r2SCAN meta-GGA gives KB$_2$H$_7$ [#5] an electronic dielectric permittivity ε$_{el}$ (r2SCAN meta-GGA) of 2.21.

r2SCAN meta-GGA gives zinc hafnium nitride (ZnHfN$_2$) [#156] an electronic dielectric permittivity ε$_{el}$ (r2SCAN meta-GGA) of 7.45.

r2SCAN meta-GGA predicts that lutetium bromide (LuBr$_3$) [#148] has an electronic dielectric permittivity ε$_{el}$ (r2SCAN meta-GGA) of 3.30.

r2SCAN meta-GGA gives indium bromide (InBr) [#221] an electronic dielectric permittivity ε$_{el}$ (r2SCAN meta-GGA) of 7.64. Experiment gives InBr (Cmcm) an electronic permittivity of 6.5.

r2SCAN meta-GGA gives NaPbBiTe3 [Cm] an electronic dielectric permittivity ε$_{el}$ (r2SCAN meta-GGA) of 18.88.

r2SCAN meta-GGA predicts that dugganite-type Pb$_3$Zn$_3$V$_2$TeO$_{14}$ has an electronic dielectric permittivity ε$_{el}$ (r2SCAN meta-GGA) of 4.24.

r2SCAN meta-GGA gives CsNi(SeH)Se [#11] an electronic dielectric permittivity ε$_{el}$ (r2SCAN meta-GGA) of 5.41.

r2SCAN meta-GGA gives thallium calcium iodide (TlCaI$_3$) [#63] an electronic dielectric permittivity ε$_{el}$ (r2SCAN meta-GGA) of 4.45.